Co4CuAl5 (P4/mmm), Sn substituting for Al (site 1 of 3), 4% Sn by DFT-r2SCAN → mean density of states in a window of roughly ±0.4 eV centred on E_F 0.442 states/eV per atom
VTi₂ZrN₄ (R3̄m) by DFT-PBEsol (remark: without LO-TO splitting) → maximum zone-center phonon frequency (no LO-TO splitting) 591 1/cm
ZnMg₂CdTe₄ (Pmm2) by mTASK → electron effective mass 0.22 m₀
FeMnGe (P6̄2m), neutral manganese-site vacancy, periodic cell with 27 atoms by DFT-PBEsol → mean radial shift ⟨Δr⟩ of the defect's first neighbours (negative if inward) -0.020 Å, largest atomic shift in the host crystal 0.182 Å
SrZn3Ga9 (P-1), neutral H interstitial, 26-atom cell, from the pure elements by r²SCAN+SOC (remark: doubtful: it includes the strain energy of another functional's geometry) → defect formation energy 0.34 eV
AlLaCa₂N (P2/m), iron at the aluminum position, 1 of 6 replaced by r²SCAN+rVV10 → substitution energy 2.25 eV
GaIn₃Se₄ (Cm), germanium at the indium position (site 3 of 3), 1 of 12 replaced by rVV10 (remark: doubtful: it relaxed to a cell whose proportions differ from the given one's by over 8%) → M_tot per cell 0.171 μ_B, maximum atom-resolved spin moment 0.025 μ_B
Bi₂S₂Te (R3̄m) by MACE-MPA-0+D3(BJ) (machine-learned potential) → B_0 22 GPa